With HSE06@PBE, we obtain for rhombohedral SnZnSeTe [R3m] a calculated smallest direct gap of 0.901 eV.

With rSCAN, we obtain for tetragonal ZrAgGe [I4/mmm] a density of states within about 0.2 eV of the Fermi level of 0.265 states/eV per atom.

With DFT-PBE, we obtain for orthorhombic MoCoSiGe [Pmm2] (lattice parameters set to MoRuSiGe values) a net magnetic moment of 0.1 μB/atom.

With DFT-PBEsol, we obtain for trigonal Ti2TaWN4 [P3m1] ((0001) plane strained biaxially by +1.5%) a lattice constant a of 2.921 Å, a lattice constant c of 11.05 Å, a density of 10.51 g/cm³, a mean distance to the nearest neighbour of 2.151 Å, a shortest distance from N to its first shell of neighbours of 2.131 Å and a longest distance from N to its first shell of neighbours of 2.242 Å.

With DFT-PBEsol, we obtain for orthorhombic HgZn3S2Se2 [Amm2] ((010) plane strained biaxially by +2%) a lattice constant a of 4.053 Å, a lattice constant b of 7.798 Å, a lattice constant c of 11.50 Å, a density of 5.654 g/cm³, a mean distance to the nearest neighbour of 2.405 Å and a shortest distance from Se to its first shell of neighbours of 2.463 Å.

With RPBE, we obtain for trigonal CuFe5Se6 [P-3m1] (uniaxially strained by -3% along [11-20]) a calculated band gap of 0.0 eV.

With SevenNet-l3i5 (machine-learned potential), we obtain for orthorhombic NaLiTa2O6 [Cmmm] a formation energy of -2.6 eV/atom.

With DFT-r2SCAN, we obtain for body-centered cubic Pb (remark: doubtful: the cell is unstable against strain in DFT) an elastic constant C11 of 27.08 GPa, an elastic constant C12 of 51.25 GPa and an elastic constant C44 of 16.40 GPa.

With RPBE, we obtain for wurtzite CuCl (uniaxially strained by +0.8% along [1-100]) a hole mass (harmonic mean over directions) of 1.074 m_e, an energy relative to the unstrained cell of 0.080 meV/atom and a uniaxial stress, positive in tension of 0.233 GPa. In the lab, unstrained CuCl (F-43m) shows a hole mass of 1.8 m_e (single crystal).

With Tersoff (force field), we obtain for tetragonal Ge3Si [P-4m2] (uniaxially strained by +2% along [001]) a volume of 22 Å³/atom.

With SevenNet-0 (machine-learned potential), we obtain for HfVO4 [Pc] (remark: without LO-TO splitting) a highest zone-center phonon frequency of 687 cm-1.

With DFT-r2SCAN, we obtain for an atomically thin sheet of MnNiSSe (remark: doubtful) a work function of 4.2 eV.